Computed values

## (11-20)-oriented ZnTaTiC surface in R3m, film 9.2 angstroms in thickness
r2SCAN meta-GGA results
electronic density of states near the Fermi level (within about 0.2 eV): 0.538 states/eV per atom

## Ga3La in P6_3/mmc, point defect V_Ga (q = 0), 24-atom cell, Ga-rich growth conditions
DFT (PBEsol) results
formation energy E_f: 1.57 eV

## Al7CuNiPt3 in Amm2, point defect V_Al (q = 0) (site 3 of 5), 24-site supercell, all Δμ = 0 relative to the elemental phases
PET-OMat-S (machine-learned potential) results
formation energy E_f: 2.92 eV

## NiCu2Al in I4/mmm, Ge substituting for Al, 20% Ge
r2SCAN meta-GGA results
electronic density of states near the Fermi level (within about 0.4 eV): 0.408 states/eV per atom